Compound & System & Theory & Remark & Zinc-67 quadrupolar coupling C_Q [MHz] \\
\hline
InGaZnO$_4$ (amorphous, quench rate = 270 K/ps) & Zn atom (bonded to 5 O; to 4 O without the defect; 2.71 Å from the defect) at interstitial H (charge +1; as a hydroxyl; nearest metals Zn at 2.6 Å, Ga at 2.7 Å, In at 2.7 Å, Zn at 2.7 Å and Zn at 2.8 Å) & LAK on r2SCAN geometries & such values missed their lab check; a learned potential made the glass & 23.0 \\